* HfGeO4 (I41/a): DFT-PBE unit-cell parameter a 4.889 Å, lattice parameter c 10.59 Å, calculated density 8.269 g cm⁻³, average nearest-neighbour interatomic distance 1.851 Å; vs measured: a = 4.849 Å (scheelite, X-ray diffraction)
* TaWNi6 (P-6m2): DFT-r2SCAN unit-cell parameter a 5.055 Å, lattice parameter c 4.272 Å, calculated density 12.59 g cm⁻³, average nearest-neighbour interatomic distance 2.505 Å, shortest center-to-vertex distance in the Ni coordination polyhedron 2.468 Å, distance from nickel to the furthest atom in its first coordination sphere 2.606 Å
* PbSnHf$_{2}$O$_{6}$ (P4/mmm, tetragonal): DFT-PBEsol unit-cell parameter a 4.101 Å, lattice parameter c 8.201 Å, calculated density 9.378 g cm⁻³, average nearest-neighbour interatomic distance 2.218 Å
* Hf2VS6 (C2/m), +1.2% biaxial strain in the (010) plane: PBE+D3(BJ) unit-cell parameter a 13.06 Å, lattice parameter b 3.469 Å, lattice parameter c 8.358 Å, calculated density 5.462 g cm⁻³, average nearest-neighbour interatomic distance 2.455 Å, shortest center-to-vertex distance in the V coordination polyhedron 2.407 Å
* Li$_{2}$MnSbO$_{4}$ (Pmn2$_{1}$, orthorhombic): PBE+U unit-cell parameter a 7.211 Å, lattice parameter b 5.526 Å, lattice parameter c 5.200 Å
* BN (F-43m): DFT-PBE unit-cell parameter a 3.623 Å, calculated density 3.467 g cm⁻³, average nearest-neighbour interatomic distance 1.569 Å; vs measured: a = 3.615 Å (cubic (fcc)), density = 3.5 g/cm³ (cubic (zincblende), X-ray lattice constant)
* ordered Mg$_{0.375}$Zn$_{0.625}$O (Pm, monoclinic), -2% uniaxial strain along [001]: DFT (LDA) unit-cell parameter a 7.609 Å, lattice parameter b 3.247 Å, lattice parameter c 7.404 Å, calculated density 4.808 g cm⁻³, average nearest-neighbour interatomic distance 1.945 Å, shortest center-to-vertex distance in the O coordination polyhedron 1.937 Å
* ZrVMoSi6 (P2): DFT-PBEsol unit-cell parameter a 4.699 Å, lattice parameter b 6.498 Å, lattice parameter c 4.721 Å, calculated density 5.366 g cm⁻³, average nearest-neighbour interatomic distance 2.519 Å, β angle of the conventional unit cell 119.2 degrees